First-principles data

PBEsol predicts that CsAg3Se2 (P-3m1) has a B_0 of 12 GPa.

PET-OMat-S (machine-learned potential) predicts that RhZn2Ga (P63/mmc) has a B_0 of 110 GPa.

SevenNet-0 (machine-learned potential) predicts that monoclinic lutetium scandium nitride (LuScN₂) (C2/m) has a B_0 of 194 GPa.

SevenNet-0 (machine-learned potential) gives cubic CrAl₄ intermetallic (Im3̄m) a B_0 of 113 GPa.

PBEsol predicts that Heusler TaNi₂Ga has a B_0 of 215 GPa.

EAM (force field) gives CoNi2Ag (R-3m) a B_0 of 128 GPa.

PBEsol predicts that monoclinic magnesium vanadium sulfide (MgV₂S₆) (C2/m) has a B_0 of 31 GPa.

PBEsol predicts that monoclinic magnesium ruthenium lead oxide (MgRuPb₂O₆) (C2/m) has a B_0 of 136 GPa.

SevenNet-0 (machine-learned potential) predicts that trigonal beryllium cadmium zinc telluride (Be₂CdZnTe₄) (P3m1) has a B_0 of 45 GPa.

rev-vdW-DF2 predicts that monoclinic ordered Sn₀.₅Ge₀.₅S (Pm) has a B_0 of 28 GPa.

SevenNet-l3i5 (machine-learned potential) predicts that Na2HOBr (P21/m) has a B_0 of 25 GPa.

PBEsol gives half-Heusler HfRhAs (F4̄3m) a B_0 of 167 GPa.